## Ga dangling bond back-bonded to three N atoms near the interface of SiO2 on the polar faces of Al0.25Ga0.75N, 0.6 Å into the Al0.25Ga0.75N from interface 1, the metal face, (0001), of Al0.25Ga0.75N against SiO2, total charge 0, reaction: among the atoms of Ga-H + HF, a step that breaks Ga-H and O-H and forms Al-F, Ga-O, Ga-O and H-H
DFT-r2SCAN results
remark: one path at one site in one model; a more direct path may be much lower; may include a change elsewhere in the stack; more than one step, with one saddle converged; not checked against measurements
barrier for the forward reaction: 0.82 eV
activation energy for the reverse reaction, Ea,r: 0.33 eV

## C replacing O near the interface of an amorphous HfO2 layer on amorphous InGaZnO4, 3.1 Å from interface 1 on the amorphous InGaZnO4 side
TASK results
remark: one site in one model; a metastable level in HSE06; the glass itself may hold the carrier; includes a wider rearrangement of the stack; the same calculation in HSE06 missed its lab check
E(+1/0) − EV, with EV of amorphous InGaZnO4: 1.96 eV
E(-1/-2) − EV, with EV of amorphous InGaZnO4: 2.11 eV

## monoclinic ordered In0.125Al0.875N (Cm, No. 8), B on the In site (BIn), chemically ordered alloy
DD-RSH-CAM results
zero-phonon line (ZPL) for electron capture at q = +1: 3.87 eV
lattice reorganization energy λ (e⁻ capture, initial q = +1): 1.32 eV
mean phonon energy ħω for electron capture at q = +1: 63 meV
lower bound on the HR factor for electron capture at charge +1: 21.1
classical barrier for nonradiative electron capture in the +1 charge state: 1.22 eV
emission maximum assuming radiative electron capture by a center of charge +1: 2.55 eV

## near-interface Si vacancy in Si2N2O/Si(001), 0.9 Å into the Si from interface 2, at a site bonded to 1 N + 1 O + 2 Si
TASK results
remark: one site in one model; its rebonding leaves an atom further out short of a bond; a broken-symmetry spin state; the same calculation in HSE06 missed its lab check
effective correlation energy U for defect charge q = +1: 0.30 eV

## amorphous gallium zinc oxide with an atomic Ga:Zn ratio of 5:1, Ga atom (neighbours O at 1.80, 1.81 and 1.82 Å; H at 1.66 Å; nearest metal Ga at 3.06 Å; 1.66 Å from the defect) at an O vacancy holding one H (charge +1; as H on metal; the missing O was bonded to 3 Ga and 1 Zn; nearest metals Ga at 1.7 Å, Ga at 2.1 Å, Ga at 2.3 Å, Zn at 2.8 Å and Ga at 3.5 Å)
r2SCAN ΔSCF results
remark: not checked against measurements; a learned potential made the glass; without the cell's charged background, about 0.2 eV higher per unit of positive charge
core-electron binding energy shift ΔCEBE of Ga 2p from the Ga mean in the defect-free film: 0.28 eV

## diamond(001)-2×1, otherwise covered with H, reaction H2O(g) → OH* + H* (dissociative adsorption) at the two atoms of one dimer (bare C and bare C), A = 1.01 nm² per surface cell
HSE06-D3(BJ)//r2SCAN+rVV10 results
remark: r2SCAN+rVV10 missed its lab check on barriers
energy barrier measured from the adsorbed state: 1.01 eV
ΔETS with reactants at infinite separation as reference: 0.69 eV
backward reaction barrier: 3.76 eV

## baddeleyite (ZrO2), O-O pair (O_{i}–O_{i}), C1 geometry, q = -2
RPBE at r2SCAN's lattice results
d(O–O) at the defect: 1.449 Å

## interstitial H in amorphous In-Sn-Zn oxide (In:Sn:Zn = 4:1:1), charge -1, with H bonded to In at 1.84 Å, In at 1.91 Å, and 2.23 Å from the nearest O
DFT-r2SCAN results
remark: a learned potential made the glass; this method's wavenumbers just missed their lab check
harmonic ν_max of H: 1526 cm⁻¹
Bader charge on H: -0.39 e

## interstitial Rh in amorphous ZrO2, q = 0, cell-to-cell mean
DD-PBE0 on r2SCAN geometries results
remark: not checked against measurements; a learned potential made the glass
activation barrier for moving 10 Å from the ground-state site: 2.18 eV

## clean monoclinic HfO2(-111) surface, surface Hf atom (bonded to 6 O, and to Cl of the adsorbate; 1.4 Å below the adsorbate-free surface's top heavy atom; one of 4 alike) beside reacted WCl6 (split into Cl5W (on Hf and O) and Cl (on Hf)), at a coverage of 0.76/nm²
r2SCAN ΔSCF on r2SCAN+rVV10 geometries results
remark: its lab check passed, but had no case like this; its calibration, in a metal, may not carry over; other products may be lower; less sure for a transition metal in a compound
Hf 4f7/2 core ionization energy (relative to the vacuum level of the surface with no adsorbate, calibrated using one experimental peak): 21.53 eV

## reaction Co(tmeda)Cl2* → CoCl2* + tmeda* on Si-terminated CoSi2(111), tmeda: tetramethylethylenediamine
harmonic transition-state theory on r2SCAN+rVV10//rev-vdW-DF2 results
remark: the same calculation in rev-vdW-DF2 missed its lab check on barriers
base-10 logarithm of the forward reaction rate constant in s⁻¹ at 200 °C: 4.1
base-10 logarithm of the forward reaction rate constant in s⁻¹ at 300 °C: 5.7
base-10 logarithm of the forward reaction rate constant in s⁻¹ at 400 °C: 6.9

## wurtzite AlN (P6_3mc, No. 186), Zn-Ge pair (ZnAl–GeAl), charge -1, spin 1/2, about C1 symmetry, nucleus: N with 3 Al at 1.87 to 1.89 Å and 1 Ge at 2.00 Å, 2.0 Å from the atom with the most spin
PBEsol on HSE06 geometries results
remark: this charge is never the stable one
isotropic hyperfine parameter A_iso of ¹⁴N: 68.6 MHz
¹⁴N dipolar HFCC A_dip (A∥ = A_iso + 2A_dip): 4.56 MHz
¹⁴N quadrupole coupling constant e²qQ/h: 1.53 MHz
site spin magnetisation (Voronoi-cell integration): 0.115 electrons